Calculations on H2O adsorbed on Cu(100), with half a layer of Cl in fourfold hollows (c(2×2)) (coverage 0.99 per nm², intact) with r2SCAN+rVV10 yield a deformation energy of the surface of 0.00 eV, a deformation energy of the adsorbate of 0.00 eV, an interaction energy of the deformed adsorbate and surface of -0.17 eV, a nonlocal dispersion term of the adsorption energy of -0.08 eV, a zero-point energy change on adsorption of 0.03 eV and a highest harmonic wavenumber of the adsorbate of 3885 cm-1.